Computed values

We ran r2SCAN+rVV10 on an F atom (bonded to Mo, and to Hf of the surface; one of 3 alike) of intact adsorbed MoF6 on HfO2(-111) (monoclinic, clean surface) (θ = 0.76 nm⁻²) (remark: at best metastable, as a reacted form is lower) and found that its bond length F-Mo is 2.01 Å, its bond length F-Hf (to the surface) is 2.18 Å and its height above the adsorbate-free surface's top heavy atom is 1.1 Å.

We ran r2SCAN+rVV10 on an F atom (bonded to Mo, and to Si of the surface) of intact adsorbed MoF6 on clean (001) face of TiSi2 in the C54 structure (θ = 0.64 nm⁻²) (remark: the thin slab distorts; the surface is metastable, as it has a lower form; partly dissociated, with a bond stretched by over 18%; at best metastable, as a reacted form is lower; a bond of the surface opens) and found that its bond length F-Mo is 2.25 Å, its bond length F-Si (to the surface) is 1.72 Å and its height above the adsorbate-free surface's top heavy atom is 2.3 Å.

When an F atom (bonded to Mo, and to Al of the surface) of intact adsorbed MoF6 on amorphous Al2O3 with 7.2 OH groups/nm² (θ = 0.90 nm⁻²) is calculated with r2SCAN+rVV10 (remark: one small patch, and a learned potential made the glass; the surface is metastable, as it has a lower form; includes a rearrangement of the slab; at best metastable, as a reacted form is lower; a bond of the surface opens), the bond length F-Mo is 2.12 Å, the bond length F-Al (to the surface) is 1.83 Å and the height above the adsorbate-free surface's top heavy atom is -0.6 Å.

When an F atom (in F4Mo; bonded to Mo, and to Si of the surface) of reacted MoF6 (split into F4Mo (on Co and Si) and 2 × F (on Si)) on clean Si-Co-Si trilayer-terminated CoSi2(111) (θ = 0.91 nm⁻²) is calculated with r2SCAN+rVV10 (remark: other products may be lower), the bond length F-Mo is 2.19 Å, the bond length F-Si (to the surface) is 1.71 Å and the height above the adsorbate-free surface's top heavy atom is 1.7 Å.